DFT results

Cu2Ge4Y3 [#12] by r²SCAN → density 6.42 g/cm³, energy above competing phases -11 meV/atom, cohesive energy 4.73 eV/atom, states at Fermi level 0.38 per eV per atom
B4Ru [#59] by r²SCAN → resistivity at 300 K of a square wire 8 nm wide in r2SCAN, with any correction for spin-orbit coupling 36.2 μΩ cm, Drude lifetime of the electrons at 300 K in r2SCAN, with any correction for spin-orbit coupling 30.6 fs, phonon-limited resistivity at 77 K by Ziman's formula in r2SCAN, with any correction for spin-orbit coupling 0.74 μΩ cm, plasma energy in r2SCAN, with any correction for spin-orbit coupling 2.57 eV, rise of the phonon-limited resistivity with temperature at 300 K in r2SCAN, with any correction for spin-orbit coupling 0.554 % per K, ratio of the highest to the lowest resistivity by direction 3.93
half-Heusler MgNiSb [#216] by PBEsol → bulk modulus 93 GPa
Bi3GaS6 [Cmc21] by AMSET without the carriers' screening of phonons (r²SCAN's bands fitted to HSE06's, with spin-orbit coupling) → share of polar phonons in the pure crystal's scattering of holes at 900 K 93 %, ratio of the best axis's peak power factor with holes at 900 K by AMSET to the worst axis's at that doping 3.3, peak power factor with holes at 900 K by AMSET along the best axis 7.7 μW/(cm K²), conductivity with 10¹⁹ holes per cm³ at 900 K by AMSET 1 S/cm, mobility with 10¹⁹ holes per cm³ at 900 K by AMSET 1 cm²/(V s)
Br4CsHg2 [#2], wavelength: 355, thickness: 2000, diameter: 80, bias: 5, gap: HSE06, bands: semilocal by HSE06, with r²SCAN's spin-orbit correction → calculated band gap in the photodiode 3.00 eV
SrGeF6 [R-3] by r²SCAN+rVV10 → volume 14 Å³ per atom
B2CoMo2 [#71] by r²SCAN → density 8.93 g/cm³, energy above competing phases -8 meV/atom, cohesive energy 6.11 eV/atom, states at Fermi level 0.52 per eV per atom
AgAl4InTe8 [#5], gap: HSE06, wavelength: 193, period: 100, width: 30, height: 150 by an index that was given by hand (remark: with an index that was given by hand) → wire-grid extinction ratio at 193 nm 19.1 dB, wire-grid transmittance at 193 nm 29 %, film's refractive index n at 193 nm 1.55, film's extinction coefficient k at 193 nm 2.10
AsBa3P2 [#189] by r²SCAN's bands fitted to HSE06's (with spin-orbit coupling) → band gap of the bands used, in HSE06 with spin-orbit coupling 1.21 eV
Ca2AuIn8 [P4/mmm] by r²SCAN → density 7.17 g/cm³, energy above competing phases 35 meV/atom, cohesive energy 2.81 eV/atom, states at Fermi level 0.41 per eV per atom
Cl6SnTl2 [#225] by HSE06 → calculated least direct gap 3.78 eV
BeO4Y2 [#62] by r²SCAN+rVV10, averaged at 300 K → mean hole mass 2.64 mₑ